## ordered Na$_{0.5}$Li$_{0.5}$BC (P-3m1), 3:3 superlattice
r²SCAN results
reciprocal of the direction-averaged inverse hole effective mass: 0.555 m_0

## Li3AgH4Se2S2 (P2), 2 + 2 superlattice
rSCAN results
remark: doubtful
reciprocal of the direction-averaged inverse hole effective mass: 0.916 m_0

## Li$_{2}$GeSe$_{3}$ (Cc)
PBEsol results
reciprocal of the direction-averaged inverse hole effective mass: 0.541 m_0

## Ba3STe2 (P-3m1)
WC results
reciprocal of the direction-averaged inverse hole effective mass: 0.331 m_0